DFT-PBE run on EuVO3 (space group Pm-3m) finished: total magnetic moment per atom = 1.33 Bohr magnetons per atom
DD-r2SCANH with spin-orbit coupling run on Bi2Si2O7 (space group No. 14) finished: excess of the smallest direct bandgap over the fundamental bandgap at the DD-r2SCANH level = 0.03 eV